Simulation summary

- KLiPu$_{2}$S$_{4}$ (space group No. 63): DFT-r2SCAN effective electron mass in the a direction 1.3 m_e, effective mass of electrons along the crystallographic b axis 2.9 m_e, electron effective mass m$_{e}$* along the c direction 8.0 m_e
- Np2ClF5 (space group Immm): DFT-r2SCAN effective electron mass in the a direction 32 m_e
- Tl2CdFeF6 (space group Immm): r2SCAN+U electron effective mass m$_{e}$* along the c direction 0.53 m_e, effective electron mass in the a direction 0.58 m_e, effective mass of electrons along the crystallographic b axis 0.59 m_e
- Bi2Se2Cl7 (space group P4/n): r2SCAN+rVV10 m$_{e}$* (∥ ab) 12 m_e, electron effective mass m$_{e}$* along the c direction 41 m_e
- SrNb$_{4}$O$_{11}$ (space group No. 182): DFT-r2SCAN m$_{e}$* (∥ ab) 9.6 m_e, electron effective mass m$_{e}$* along the c direction 1.2 m_e
- K2AgAuCl6 (space group C2/m): r2SCAN+rVV10 effective mass of electrons along the crystallographic b axis 0.23 m_e, m$_{e}$* at 2° from a 0.46 m_e, electron effective mass at 2° from the normal to the ab plane 33 m_e
- CaBi$_{2}$O$_{4}$ (space group No. 12): DFT-r2SCAN electron effective mass at 14° from the normal to the bc plane 0.36 m_e, effective mass of electrons along the crystallographic b axis 0.45 m_e, electron effective mass along a direction 14° from [001] 1.1 m_e
- ZnAl$_{2}$Br$_{8}$ (space group No. 12): r2SCAN+rVV10 m$_{e}$* at 12° from a 0.61 m_e, effective mass of electrons along the crystallographic b axis 0.93 m_e, electron effective mass at 12° from the normal to the ab plane 1.2 m_e
- Li$_{4}$Ni$_{3}$Fe(PO$_{4}$)$_{4}$ (space group No. 6): r2SCAN+U effective mass of electrons along the crystallographic b axis 3.1 m_e
- CuAu-ordered Ga$_{2}$AsP (space group No. 115): DFT-r2SCAN m$_{e}$* (∥ ab) 0.41 m_e, electron effective mass m$_{e}$* along the c direction 0.24 m_e
- Ba2CaAmO6 (space group P21/c): DFT-r2SCAN effective electron mass at 14° to the [10−1] direction 17 m_e, effective mass of electrons along the crystallographic b axis 20 m_e, effective electron mass at 21° to the [101] direction 25 m_e
- SrSnGe2S6 (space group C2/c): r2SCAN+rVV10 effective electron mass at 23° to the [10−1] direction 0.47 m_e, effective mass of electrons along the crystallographic b axis 1.3 m_e, effective electron mass at 12° to the [101] direction 2.1 m_e
- ZnAuO$_{2}$ (space group No. 2): DFT-r2SCAN electron effective mass at 3° from the normal to the ab plane 0.25 m_e, effective electron mass at 3° to the [1−10] direction 0.43 m_e, effective electron mass at 20° to the [110] direction 1.9 m_e
- La$_{7}$CoBr$_{12}$ (space group No. 148): r2SCAN+rVV10 m$_{e}$* (∥ ab) 5.0 m_e, electron effective mass m$_{e}$* along the c direction 6.3 m_e
- Mn$_{3}$In$_{2}$Br$_{8}$ (space group No. 12): r2SCAN+U+rVV10 electron effective mass at 9° from the normal to the bc plane 2.4 m_e, electron effective mass along a direction 9° from [001] 3.9 m_e, effective mass of electrons along the crystallographic b axis 5.8 m_e
- Li4Tb3ErTe8 (space group R-3m): r2SCAN+rVV10 m$_{e}$* (∥ ab) 0.38 m_e, electron effective mass m$_{e}$* along the c direction 0.51 m_e